Calculated properties

HSE06 predicts that CuHgSBr (space group Pmma) has a calculated band gap of 1.9 eV.
HSE06 predicts that KAgSiAs2 (space group Cmme) has a calculated band gap of 0.9 eV.
r2SCAN+rVV10 predicts that SrPb2(BO3)2 (space group P-3) has a calculated band gap of 3.5 eV.
HSE06 gives hexagonal AgBiO2 (space group P6_3/mmc) a calculated band gap of 1.6 eV.
r2SCAN+rVV10 gives orthorhombic LaS4Sn2 (space group Cmcm) a calculated band gap of 0.0 eV.
HSE06 predicts that monoclinic FeIr2Ni4 (space group C2/m) has a calculated band gap of 0.0 eV.
HSE06 predicts that FrRh5S8 (space group C2/m) has a calculated band gap of 1.4 eV.
r2SCAN gives Fe3PdSb8 (space group P2/m) a calculated band gap of 0.0 eV.